Simulation summary

Compound, Space group, Theory, Remark, Excess enthalpy over a mechanical mixture of P4/nmm CoPdSi and P4/nmm RuPdSi [meV/atom]
CoRuPd₂Si₂, "P-4m2, No. 115", AM05, doubtful: it includes the strain energy of another functional's geometry, -7.750